## CoCr3Te6 (P-31c)
r2SCAN results
self-consistent anisotropy field in r2SCAN: 14.1 T
self-consistent magnetic hardness κ in r2SCAN: 4.00
self-consistent bound on the energy product in r2SCAN: 39 kJ/m³
magnetisation μ0M in r2SCAN: 0.44 T

## FeCr3Te6 (P-31c)
r2SCAN results
self-consistent anisotropy field in r2SCAN: 17.5 T
self-consistent magnetic hardness κ in r2SCAN: 3.91
self-consistent bound on the energy product in r2SCAN: 65 kJ/m³
magnetisation μ0M in r2SCAN: 0.57 T

## Fe5CoGeP2 (Pm)
r2SCAN results
self-consistent anisotropy field in r2SCAN: 1.2 T
self-consistent magnetic hardness κ in r2SCAN: 0.70
self-consistent bound on the energy product in r2SCAN: 319 kJ/m³
magnetisation μ0M in r2SCAN: 1.27 T

## WFe2CoP2 (Pmn21)
r2SCAN results
self-consistent anisotropy field in r2SCAN: 17.8 T
self-consistent magnetic hardness κ in r2SCAN: 4.05
self-consistent bound on the energy product in r2SCAN: 58 kJ/m³
magnetisation μ0M in r2SCAN: 0.54 T